First-principles data

1. Ge15Si (Fmm2), neutral Ge vacancy defect (site 3 of 5), supercell of 32 atoms, under germanium-rich conditions: r²SCAN (remark: doubtful) ΔEf 2.95 eV
2. Ti2Sn2SSe7 (P3m1), neutral S-on-Se antisite (site 7 of 7), 36-atom cell, from the pure elements: optB86b-vdW (remark: doubtful: it includes the strain energy of another functional's geometry) ΔEf -0.34 eV